First-principles data

With PBEsol on HSE06 geometries, we obtain for the C_O-Sn_Si associate in alpha-quartz silica (space group No. 154) (charge +1, spin 1/2, about C1 symmetry, nucleus: O with 1 C at 1.36 Å and 1 Si at 1.68 Å, 1.36 Å from the atom with the most spin) (remark: this charge is never the stable one) an a_iso(¹⁷O) of -2.04 MHz, an anisotropic part b of the ¹⁷O hyperfine interaction (A∥ = a_iso + 2b) of -19.3 MHz, a nuclear quadrupole coupling constant of ¹⁷O of -9.34 MHz and a net spin within the atom's Voronoi cell of 0.113 electrons.

With PBEsol on HSE06 geometries, we obtain for B_Hf in baddeleyite-type hafnium oxide (charge +1, spin 1, about C1 symmetry, nucleus: O with 3 Hf at 2.11 to 2.24 Å and 1 O at 2.19 Å, 3.84 Å from the atom with the most spin) (remark: a lower, rearranged state exists) an a_iso(¹⁷O) of -10.6 MHz, an anisotropic part b of the ¹⁷O hyperfine interaction (A∥ = a_iso + 2b) of -41.1 MHz, a nuclear quadrupole coupling constant of ¹⁷O of -7.84 MHz and a net spin within the atom's Voronoi cell of 0.543 electrons.

Calculations on the N_O-Vac_O associate in corundum (alumina) (charge +2, spin 1/2, about C1 symmetry, nucleus: O with 4 Al at 1.83 to 2.03 Å, 2.78 Å from the atom with the most spin) with PBEsol on HSE06 geometries yield an a_iso(¹⁷O) of -6.63 MHz, an anisotropic part b of the ¹⁷O hyperfine interaction (A∥ = a_iso + 2b) of -6.69 MHz, a nuclear quadrupole coupling constant of ¹⁷O of 2.09 MHz and a net spin within the atom's Voronoi cell of 0.040 electrons.

Calculations on Mg_Sn in rutile tin dioxide (charge 0, spin 1, about C2v symmetry, nucleus: O with 2 Sn at 2.15 to 2.18 Å and 1 Mg at 2.22 Å, with the most spin, mean of 2 alike) with r²SCAN on HSE06 geometries (remark: in a test radical the isotropic part was over 25% off the all-electron value) yield an a_iso(¹⁷O) of -47.4 MHz and an anisotropic part b of the ¹⁷O hyperfine interaction (A∥ = a_iso + 2b) of -59.1 MHz.

Calculations on Fe on Ti's site in rutile TiO2 (space group P42/mnm) (charge +1, spin 3/2, about C2v symmetry, nucleus: O with 3 Ti at 1.92 to 2.03 Å, 3.54 Å from the atom with the most spin, mean of 2 alike) with r²SCAN on HSE06 geometries (remark: this charge is never the stable one; the ground state is unsure; in a test radical the isotropic part was over 25% off the all-electron value) yield an a_iso(¹⁷O) of -0.32 MHz and an anisotropic part b of the ¹⁷O hyperfine interaction (A∥ = a_iso + 2b) of -0.49 MHz.

With DD-PBE0 on HSE06 geometries, we obtain for the Vac_Zn-H_i associate in B4 zinc oxide (charge 0, spin 1/2, about C1 symmetry, nucleus: O with 3 Zn at 2.00 to 2.01 Å, with the most spin) an a_iso(¹⁷O) of -50.3 MHz, an anisotropic part b of the ¹⁷O hyperfine interaction (A∥ = a_iso + 2b) of -121 MHz, a nuclear quadrupole coupling constant of ¹⁷O of -12.7 MHz and a net spin within the atom's Voronoi cell of 0.819 electrons.

Calculations on Ge_Si in disilicon dinitride oxide (space group No. 36) (charge -1, spin 1/2, about C1 symmetry, nucleus: O with 1 Si at 1.61 Å and 1 Ge at 1.89 Å, 1.89 Å from the atom with the most spin) with r²SCAN on HSE06 geometries (remark: this charge is never the stable one; in a test radical the isotropic part was over 25% off the all-electron value) yield an a_iso(¹⁷O) of -161 MHz and an anisotropic part b of the ¹⁷O hyperfine interaction (A∥ = a_iso + 2b) of -29.5 MHz.

Calculations on the Vac_O-H_i associate in α-quartz germanium dioxide (space group No. 152) (charge 0, spin 1/2, about C1 symmetry, nucleus: O with 2 Ge at 1.73 to 1.78 Å, 3.97 Å from the atom with the most spin) with r²SCAN on HSE06 geometries (remark: this charge is never the stable one; in a test radical the isotropic part was over 25% off the all-electron value) yield an a_iso(¹⁷O) of -63.2 MHz and an anisotropic part b of the ¹⁷O hyperfine interaction (A∥ = a_iso + 2b) of -10.8 MHz.